[SOGGA] YSc₂InN in P2/m, no. 10, substitutional titanium impurity at the scandium site, 1 in 12: density of states within about 0.4 eV of the Fermi level = 0.530 states/eV per atom
[r2SCAN+D3(BJ)] Hf₂Zr₂VS₁₀ in C2/m, no. 12, neutral native sulfur interstitial, 30-atom cell: density of states within about 0.4 eV of the Fermi level = 0.132 states/eV per atom, spin polarisation near the Fermi level = 80.06 %, net spin moment of the cell = 2 μB, largest spin moment on one atom = 1.522 μB
[HSE06] W₃P in I-42m, no. 121: density of states within about 0.4 eV of the Fermi level = 0.483 states/eV per atom
[LDA] ZrAgAl in P31m, no. 157, neutral native silver interstitial, 27-atom cell: density of states within about 0.4 eV of the Fermi level = 0.601 states/eV per atom
[PBEsol] RuCuAl₃ in I4mm, no. 107, neutral aluminum antisite on the ruthenium site, 25-atom cell: density of states within about 0.4 eV of the Fermi level = 0.280 states/eV per atom
[r2SCAN] Ta₂PdS₆ in C2/m, no. 12, substitutional indium impurity at the palladium site, 1 in 5: density of states within about 0.4 eV of the Fermi level = 0.105 states/eV per atom
[optB88-vdW] Mo6CoPt in P4/mmm, neutral C interstitial, 32-atom cell: density of states within about 0.4 eV of the Fermi level = 0.971 states/eV per atom
[HSE06] MgPt4PdSb in P4/mmm, neutral Pd-on-Mg antisite, 28-atom cell: density of states within about 0.4 eV of the Fermi level = 0.375 states/eV per atom
[r2SCAN] Ba2Sr7 in P-3m1: density of states within about 0.4 eV of the Fermi level = 1.428 states/eV per atom
[PBEsol] VCrPd₆ in P4/mmm, no. 123, substitutional silver impurity at the palladium site (next to 4 Cr and 8 Pd), 1 in 24: density of states within about 0.4 eV of the Fermi level = 0.984 states/eV per atom, spin polarisation near the Fermi level = 57.56 %, net spin moment of the cell = 15.01 μB, largest spin moment on one atom = 3.161 μB
[HSE03] LaRu in P63/mmc (remark: doubtful): density of states within about 0.4 eV of the Fermi level = 0.407 states/eV per atom
[PBEsol] indium monobismuthide in P4/nmm, no. 129: density of states within about 0.4 eV of the Fermi level = 0.353 states/eV per atom
[optB88-vdW] Hf₃C₂Sb in P6₃/mmc, no. 194, neutral hafnium-site vacancy (3-fold site), 48-atom cell: density of states within about 0.4 eV of the Fermi level = 0.335 states/eV per atom
[r2SCAN+SOC] ordered Ba₀.₅Ca₀.₅N₂ in C2, no. 5, substitutional oxygen impurity at the nitrogen site (site 2 of 2), 1 in 16: density of states within about 0.4 eV of the Fermi level = 0.479 states/eV per atom
[HSEsol] HfW₃N₂ in P4mm, no. 99, neutral tungsten-site vacancy (site 3 of 3), 24-atom cell: density of states within about 0.4 eV of the Fermi level = 0.345 states/eV per atom
[GAM] Pd₃Sn₂S₂ in I2₁3, no. 199, substitutional bismuth impurity at the tin site, 1 in 8: density of states within about 0.4 eV of the Fermi level = 0.332 states/eV per atom
[SG4] Au3Cu in Pm-3m: density of states within about 0.4 eV of the Fermi level = 0.298 states/eV per atom
[r2SCAN+SOC] Sr₃Pd₄Sn₇ in P-1, no. 2, neutral tin-site vacancy (12-fold site), 28-atom cell: density of states within about 0.4 eV of the Fermi level = 0.437 states/eV per atom
[r2SCAN] Fe5Al8 in I-43m, Os substituting for Fe (13-fold site), 1 in 10: density of states within about 0.4 eV of the Fermi level = 0.312 states/eV per atom, spin polarisation near the Fermi level = -34.75 %, largest spin moment on one atom = 2.372 μB
[HSE06] Sc₅Ir₃ in P6₃/mcm, no. 193, neutral oxygen interstitial, 32-atom cell: density of states within about 0.4 eV of the Fermi level = 0.566 states/eV per atom
[r2SCAN] IrNi₂Zn₄ in I4/mmm, no. 139, substitutional ruthenium impurity at the iridium site, 1 in 4: density of states within about 0.4 eV of the Fermi level = 0.353 states/eV per atom
[r2SCAN+rVV10] L12 TiPd₃ in Pm-3m, no. 221, substitutional scandium impurity at the titanium site, 1 in 8 (remark: doubtful: the k-mesh, or the interpolation on it, may be too coarse): density of states within about 0.4 eV of the Fermi level = 0.257 states/eV per atom
[r2SCAN] W5Si3 in C2/c, Re substituting for W (6-fold site), 1 in 20: density of states within about 0.4 eV of the Fermi level = 0.580 states/eV per atom
[PBEsol] VIr₆Rh in P4/mmm, no. 123, neutral iridium antisite on the vanadium site, 32-atom cell: density of states within about 0.4 eV of the Fermi level = 0.948 states/eV per atom